Al5Ba5P (space group P-6m2), neutral phosphorus vacancy defect (Vac_P), 44-atom cell; MS-PBEl; density of states within about 0.4 eV of the Fermi energy 0.426 states/eV per atom
GaAuSc (space group P6_3/mmc); BEEF-vdW; density of states within about 0.4 eV of the Fermi energy 0.639 states/eV per atom
MgZrAuAg (space group F-43m); rMS-RPBEl; density of states within about 0.4 eV of the Fermi energy 0.466 states/eV per atom
GaCo2Fe (space group Fm-3m), tin dopant on an iron site (Sn_Fe), 1 in 8; MS1; density of states within about 0.4 eV of the Fermi energy 0.450 states/eV per atom; DOS spin polarization near EF 1.65 %; net spin magnetic moment per cell 36.06 μB; largest single-site spin moment (m_max) 2.842 μB
CuIr4La2As3 (space group P-4m2), neutral arsenic self-interstitial (As_i), 30-atom cell; r2SCAN; density of states within about 0.4 eV of the Fermi energy 0.498 states/eV per atom
Al5Ru6Ti (space group I4/mmm); PBEsol; density of states within about 0.4 eV of the Fermi energy 0.702 states/eV per atom
BiInCa2N (space group P4/mmm); r2SCAN; density of states within about 0.4 eV of the Fermi energy 0.195 states/eV per atom
Mg2AgPd3Al4 (space group P1); r2SCAN; density of states within about 0.4 eV of the Fermi energy 0.309 states/eV per atom; mixing enthalpy with respect to C2/m MgAg2Al2 and C2/m MgPd2Al2 -8.778 meV/atom